Simulation summary

When HfO2, tetragonal, S.G. P42/nmc, cation sites 6.25% Y and 3.12% W (no applied stress, one SQS realization with cell contents Hf29Y2WO64) is calculated with DFT-LDA (remark: the same calculation in r2SCAN+rVV10 missed its lab check; the tetragonal cell has distorted in this method), the ΔE vs. Pca2_1 is 31.1 meV per formula unit.

We ran RPBE//r2SCAN+rVV10 on the reaction Al(acnac)3* → Al vacancy + Al(acnac)3(g) (acnac = 4-iminopent-2-en-2-olate) at a top Al atom (originally bonded to 3 F and 3 O) on fluorinated α-Al2O3 (0001) surface with an F coverage of 10.2 nm⁻² (surface: rebuilt, cell area: 1.37 nm²) (remark: not checked against measurements; a state may be metastable; crowded by its periodic images; the surface has many rebuilt forms, and lower ones may exist) and found that its etch product desorption energy is 1.68 eV.

We ran ωB97M-V/SMD//B3LYP-D4 with 12 explicit outer waters on [VO(C6H4O2)(H2O)3](aq) (octahedral, doublet, ligand bound by 2 phenolic O; ligand, in any protonation state: catecholate) and found that its total intrinsic atomic orbital (IAO) charge on the outer waters is 0.15 e.

When Au incorporated on the Si sublattice (Au_Si) in beta-carborundum (3C polytype, charge -1, spin 1, about C3v symmetry, nucleus: C with 4 Si at 1.87 to 1.89 Å, 4.82 Å from the atom with the most spin, mean of 3 alike) is calculated with DD-PBE0 on HSE06 geometries (remark: the ground state is unsure), the ¹³C Fermi contact term a is 2.85 MHz, the axial component b of the carbon-13 hyperfine tensor (A∥ = a + 2b) is 1.08 MHz and the Voronoi spin population of the atom is 0.018 electrons.

When a slab model of the orthorhombic Pca21 Hf0.5Zr0.5O2 (010) surface (free-standing, 6 cation layers) (polar axis c, Hf and Zr in alternate planes, 2×1 cell, bare, doped with 2 Y for Hf and 1 O vacancy per 53 Å² cell, dopants in the second cation layer) is calculated with r2SCAN+rVV10 (remark: not checked against measurements; includes a move of the O vacancy to the surface; the k-mesh can miss a band edge), the vacuum level on the side nearer the dopants minus the valence band edge energy is 7.22 eV, the ionisation potential of the surface furthest from the dopants is 8.11 eV, the electron affinity of the surface near the dopants is 3.11 eV, the surface electron affinity on the side of the slab furthest from the dopant atoms is 4.01 eV and the calculated energy gap (counting any surface states) is 4.11 eV.

When GaAs (F-43m) with Sn on 3.12% of the As sites (6.9×10²⁰ cm⁻³) (periodic array of neutral dopants, at the undoped r2SCAN lattice, no spin-orbit coupling) is calculated with TASK on r2SCAN geometries (remark: not checked against measurements), the EF depth below EV (undoped host in the RBA, same hole density p) is 0.236 eV and the DOS(EF) of the pristine host under equivalent rigid-band hole doping is 4.6e+21 per eV per cm³.

We ran r2SCAN+rVV10 on rev-vdW-DF2 geometries on an ordered monolayer of the amine C8H19N (R-NH2 → RNH2*, R = octyl) on (111) face of bare rhodium (5.36 molecules per square nanometre, with 1 in the computational cell) (remark: this kind of calculation missed its lab check; such changes were mostly too negative) and found that its work-function modification Δϕ due to the coating is -3.41 eV.

When a Si atom (in Cl5Si2; bonded to 3 Cl and Si) of reacted Si2Cl6 (split into Cl5Si2 (on Cu) and Cl (on Cu)) on bare Cu(100) (coverage 0.99 per nm²) is calculated with r2SCAN on r2SCAN+rVV10 geometries (remark: other products may be lower), the Q_Bader of Si (ground state) is 1.87 e, the atoms-in-molecules (AIM) charge on Si with the core vacancy present and its charge counted is 1.22 e and the core-hole-induced increase in the adsorbate's Bader electron count (overestimates CT) is 0.75.